{"compound": "magnesium cobalt oxide Mg₄CoO₅", "space_group": "#166", "system": "N atom occupying an O lattice site (NO) (site 1 of 3), dopant: N, 20%", "method": "DFT (PBE)", "cell spin magnetic moment [Bohr magnetons]": 0.000, "maximum spin magnetic moment on a single atom [Bohr magnetons]": 0.000}
{"compound": "phenacite-type germanium nitride", "system": "neutral N monovacancy (VN) (site 1 of 2), periodic cell with 28 atoms", "method": "HSE03", "remark": "doubtful", "cell spin magnetic moment [Bohr magnetons]": 0.006, "maximum spin magnetic moment on a single atom [Bohr magnetons]": 0.001}
{"compound": "Ag2InGaSe4", "space_group": "C2", "system": "neutral Se-on-In antisite, under +2.4% of biaxial strain in the (110) plane, 32-atom cell", "method": "HSE06@PBE", "cell spin magnetic moment [Bohr magnetons]": 0.999, "maximum spin magnetic moment on a single atom [Bohr magnetons]": 0.122}
{"compound": "Cd₆S₅Te", "space_group": "#156", "system": "Li atom occupying a Cd lattice site (LiCd) (site 4 of 6), dopant: Li, 16.7%", "method": "PBE+D3(BJ)", "remark": "doubtful", "cell spin magnetic moment [Bohr magnetons]": 0.469, "maximum spin magnetic moment on a single atom [Bohr magnetons]": 0.261}
{"compound": "gallium aluminum nitride Ga₂AlN₃", "space_group": "#156", "system": "neutral Ga monovacancy (VGa) (site 2 of 4), periodic cell with 48 atoms", "method": "DFT (PBEsol)", "cell spin magnetic moment [Bohr magnetons]": 2.996, "maximum spin magnetic moment on a single atom [Bohr magnetons]": 0.464}
{"compound": "Cd₃SSeTe", "space_group": "#156", "system": "I atom occupying a S lattice site (IS) (site 1 of 2), dopant: I, 25%", "method": "DFT-LDA", "remark": "doubtful", "cell spin magnetic moment [Bohr magnetons]": 0.000, "maximum spin magnetic moment on a single atom [Bohr magnetons]": 0.000}
{"compound": "manganese bismuth selenide MnBi₂Se₄", "space_group": "#2", "system": "neutral Se monovacancy (VSe) (site 3 of 4), periodic cell with 28 atoms", "method": "DFT (r2SCAN)", "remark": "not the ground state", "cell spin magnetic moment [Bohr magnetons]": 20, "maximum spin magnetic moment on a single atom [Bohr magnetons]": 4.282}
{"compound": "MnSe", "space_group": "C2/m", "system": "Cl substituting for Se, under +2% of biaxial strain in the (11-20) plane, 1 in 18", "method": "hybrid DFT (HSE06)", "remark": "doubtful", "cell spin magnetic moment [Bohr magnetons]": 0.500, "maximum spin magnetic moment on a single atom [Bohr magnetons]": 4.436}
{"compound": "sphene (calcium titanium silicate)", "space_group": "#15", "system": "neutral Ca monovacancy (VCa), periodic cell with 32 atoms", "method": "DFT (PBE)", "cell spin magnetic moment [Bohr magnetons]": 2, "maximum spin magnetic moment on a single atom [Bohr magnetons]": 0.423}
{"compound": "Ga₅P₂As₃", "space_group": "#160", "system": "Si atom occupying an As lattice site (SiAs) (site 2 of 3), 1/12 substitution", "method": "DFT (PBEsol)", "remark": "doubtful", "cell spin magnetic moment [Bohr magnetons]": 0.488, "maximum spin magnetic moment on a single atom [Bohr magnetons]": 0.047}
{"compound": "magnesium vanadium bromide Mg₂VBr₆", "space_group": "#162", "system": "Cd atom occupying a Mg lattice site (Cd_Mg), 1/6 substitution", "method": "DFT (PBEsol)", "cell spin magnetic moment [Bohr magnetons]": 9.001, "maximum spin magnetic moment on a single atom [Bohr magnetons]": 2.577}
{"compound": "potassium tantalum niobium oxide K₂TaNbO₆", "space_group": "#160", "system": "Hf atom occupying a Nb lattice site (HfNb), 1/4 substitution", "method": "DFT (PBE)", "remark": "doubtful", "cell spin magnetic moment [Bohr magnetons]": 0.314, "maximum spin magnetic moment on a single atom [Bohr magnetons]": 0.024}
{"compound": "magnesium orthosilicate (Mg₂SiO₄)", "space_group": "#164", "system": "N atom occupying an O lattice site (NO) (site 1 of 2), 1/24 substitution", "method": "DFT (r2SCAN)", "cell spin magnetic moment [Bohr magnetons]": 1, "maximum spin magnetic moment on a single atom [Bohr magnetons]": 0.480}
{"compound": "zinc blende silicon carbide", "system": "In atom occupying a Si lattice site (InSi), 1/16 substitution", "method": "PW91", "remark": "doubtful", "cell spin magnetic moment [Bohr magnetons]": 0.314, "maximum spin magnetic moment on a single atom [Bohr magnetons]": 0.031}
{"compound": "sodium aluminum phosphide Na₃AlP₂", "space_group": "#72", "system": "Te atom occupying a P lattice site (TeP), dopant: Te, 6.25%", "method": "DFT-LDA", "remark": "doubtful", "cell spin magnetic moment [Bohr magnetons]": 0.348, "maximum spin magnetic moment on a single atom [Bohr magnetons]": 0.027}
{"compound": "K₄Cl₃Br", "space_group": "#166", "system": "neutral Br monovacancy (VBr), +1% equibiaxial strain in (0001) ∥ cubic {111}, supercell size: 32 atoms", "method": "DFT (r2SCAN)", "remark": "doubtful", "cell spin magnetic moment [Bohr magnetons]": 1}
{"compound": "sodium chromite (NaCrO₂)", "space_group": "#12", "system": "neutral antisite Na on the Cr sublattice (NaCr), periodic cell with 32 atoms", "method": "rSCAN", "remark": "doubtful: the moment doesn't fit the electron count, so bands are partly filled on this k-mesh", "cell spin magnetic moment [Bohr magnetons]": 2.312, "maximum spin magnetic moment on a single atom [Bohr magnetons]": 2.785}
{"compound": "Al₆PAs₂Sb₃", "space_group": "#156", "system": "Si atom occupying a Sb lattice site (SiSb) (site 3 of 3), 1/12 substitution", "method": "r²SCAN+D4", "remark": "doubtful: the moment doesn't fit the electron count, so bands are partly filled on this k-mesh", "cell spin magnetic moment [Bohr magnetons]": 0.556, "maximum spin magnetic moment on a single atom [Bohr magnetons]": 0.036}
{"compound": "TlGeI₃", "space_group": "#63", "system": "neutral antisite Ge on the I sublattice (GeI) (site 2 of 2), periodic cell with 30 atoms", "method": "r²SCAN+rVV10", "cell spin magnetic moment [Bohr magnetons]": 1, "maximum spin magnetic moment on a single atom [Bohr magnetons]": 0.174}
{"compound": "Na₆O₂BrCl", "space_group": "#225", "system": "Se atom occupying a Br lattice site (SeBr), 1/4 substitution", "method": "DFT (PBEsol)", "cell spin magnetic moment [Bohr magnetons]": 0.999, "maximum spin magnetic moment on a single atom [Bohr magnetons]": 0.138}
{"compound": "InGaAl₄P₄As₂", "space_group": "#5", "system": "neutral Al monovacancy (VAl) (site 4 of 4), periodic cell with 48 atoms", "method": "DFT (PBEsol)", "remark": "doubtful", "cell spin magnetic moment [Bohr magnetons]": 0.238, "maximum spin magnetic moment on a single atom [Bohr magnetons]": 0.022}
{"compound": "zinc blende cadmium sulfide", "space_group": "#216", "system": "neutral Cd monovacancy (VCd), periodic cell with 32 atoms", "method": "DFT (PBEsol)", "remark": "doubtful: the moment doesn't fit the electron count, so bands are partly filled on this k-mesh", "cell spin magnetic moment [Bohr magnetons]": 0.609, "maximum spin magnetic moment on a single atom [Bohr magnetons]": 0.052}
{"compound": "W2S3Se", "space_group": "P-6m2", "system": "neutral W vacancy (site 3 of 3), 36-atom cell", "method": "DFT-LDA", "remark": "doubtful: the moment doesn't fit the electron count, so bands are partly filled on this k-mesh", "cell spin magnetic moment [Bohr magnetons]": 0.622, "maximum spin magnetic moment on a single atom [Bohr magnetons]": 0.073}
{"compound": "Mg₆S₄SeTe", "space_group": "#156", "system": "Cl atom occupying a S lattice site (ClS) (site 2 of 4), 1/16 substitution", "method": "DFT (PBE)", "remark": "doubtful", "cell spin magnetic moment [Bohr magnetons]": 0.395, "maximum spin magnetic moment on a single atom [Bohr magnetons]": 0.009}